{"formula": "low-cristobalite SiO2(101) with 4.9 single silanol groups per square nanometre", "case": "reaction Ge-O-H* + Hf(NMe2)4 → Ge-O-Hf(NMe2)3* + HNMe2 (next cycle's ligand exchange; following O-H* + GeCl4 → O-GeCl3* + HCl and then O-GeCl3* + H2O → O-GeCl2(OH)* + HCl and then O-GeCl2(OH)* + H2O → O-GeCl(OH)2* + HCl and then O-GeCl(OH)2* + H2O → O-Ge(OH)3* + HCl; the grafted Ge is bonded to one O of the surface), surface supercell of 1.63 nm²", "xc": "ωB97M-V//r2SCAN+rVV10", "remark": "r2SCAN+rVV10 missed its lab check on barriers; a barrierless path may exist; a lower path may exist; includes a rearrangement after desorption", "overall activation energy, largest rise from any state to a later one, with desorption included [eV]": 0.30}
{"formula": "amorphous HfO2 with 6.7 OH per nm²", "case": "etch step *Hf + *OH + HF(g) + H2O(g) → *Hf-F + H2O(g) + H2O(g) (HF turning OH into H2O, with H2O as the proton's relay), 1.19 nm² cell", "xc": "HSE06-D3(BJ)//r2SCAN+rVV10", "remark": "not checked against measurements; a better way to the gas may need less; one patch of a glass that a learned potential made; the barrier may be largely the molecule's release from another site", "overall energy barrier, desorption included (largest energy rise from any state to any later state) [eV]": 1.08}